A 2D form of germanium monotelluride (strained +0.5% along both in-plane axes) was studied in SevenNet-0 (machine-learned potential), where its lowest q = 0 optical phonon frequency ν_opt (minus sign if imaginary) equals 55.17 cm^-1. Within PET-OMat-S (machine-learned potential), trigonal Bi2SbTe3 (No. 164) is found to have a lowest q = 0 optical phonon frequency ν_opt (minus sign if imaginary) of 55.62 cm^-1.